We ran ωB97M-V//r2SCAN+rVV10 on the reaction O-H* + Hf(OiPr)4 → O-Hf(OiPr)3* + iPrOH (Hf(OiPr)4 = tetraisopropoxohafnium) at a full inhibitor layer of (dimethylamino)trimethylsilane (bound by SiMe3(NMe2) + H* → SiC3H9* + C2H7N; 2.8 per nm²) on amorphous SiO₂ with 4.1 OH/nm² (1.45 nm² supercell) (remark: not checked against measurements; one patch of a glass that a learned potential made; the slab has a lower form) and found that its transition-state energy (relative to the separated reactants) is 0.14 eV, its activation barrier (from the adsorbed state) is 1.08 eV, its shift of the transition-state energy by the inhibitor (inhibited less uninhibited surface, each at its best site) is 1.40 eV, its reaction energy (from the separated reactants to the adsorbed products) is -0.13 eV and its reaction energy (from the separated reactants to the separated products) is 0.14 eV.